When KBiSSe [R3m] is calculated with PBEsol (remark: without LO-TO splitting), the highest Γ-point phonon frequency is 224 cm^-1.
We ran r2SCAN on a sheet of V2MnBr6 [C2/m] (1 layer) (remark: not the ground state) and found that its net magnetization is 1.22 μ_B/atom.
We ran r2SCAN+D4 on the neutral Sr vacancy (VSr) in Sr3InO [Pm-3m] (simulation box of 40 atoms) and found that its N(E) within ~0.4 eV of EF is 0.671 states/eV per atom.
We ran PET-OMat-S (machine-learned potential) on a neutral Ru-on-Al antisite (next to 4 Rh and 4 Ru) in Ru2Rh3CoAl6 [I4/mmm] (24-atom cell, from the pure elements) and found that its defect formation enthalpy ΔHf is 3.07 eV.
When the (11-20) surface of CsNaHgF6 [P312] (8.9 Å film) is calculated with LDA, the conduction band minimum below the vacuum level is 7.84 eV.
We ran r2SCAN on AgInBi(100) surface [Immm] (d_slab = 4.2 Å) and found that its N(E) within ~0.2 eV of EF is 0.532 states/eV per atom.
When La3Ag3Zn8 [C2/m] is calculated with optPBE-vdW, the N(E) within ~0.4 eV of EF is 0.591 states/eV per atom.
When Ir3CuAl4(110) surface [P4/mmm] (d_slab = 6.3 Å) is calculated with HSE06 (remark: doubtful: it includes the strain energy of another functional's geometry), the surface energy σ is 2.01 J m⁻².
We ran PBEsol on Ca2CuGe2 [C2/m] and found that its calculated Eg is 0.00 eV.
We ran r2SCAN on TaAlCo2Cu2 [Imm2] and found that its theoretical density is 10.10 g/cm3, its average distance from each atom to its closest neighbor is 2.449 angstrom, its cell parameter a is 4.610 angstrom, its lattice parameter b is 4.865 angstrom, its lattice parameter c is 6.642 angstrom and its Co–neighbour distance averaged over the 6 closest atoms is 2.384 angstrom.
When V3C2 [Cmcm] is calculated with PET-OMat-S (machine-learned potential), the bulk modulus B0 is 270 GPa.
When V3Al [Pm-3n] is calculated with LDA, the N(E) within ~0.4 eV of EF is 1.526 states/eV per atom.
We ran r2SCAN on a neutral F interstitial (F_i) in Rb2NaRhBr6 [P-3m1] (30-atom cell, μi = μi(pure element)) and found that its defect formation enthalpy ΔHf is -0.94 eV.
We ran HISS on Na2H6PtO6 [P-3] and found that its calculated widest DOS gap near the Fermi level EF is 5.481 eV and its calculated highest occupied to lowest unoccupied eigenvalue gap is 5.481 eV.
When Sc4FeCo3(100) surface [I4/mmm] (d_slab = 10.8 Å) is calculated with r2SCAN+rVV10, the net magnetization is 0.33 μ_B/atom.
When the (100) surface of ZrCu2Si2 [I4/mmm] (7.4 Å film) is calculated with SevenNet-0 (machine-learned potential), the surface energy σ is 1.52 J m⁻².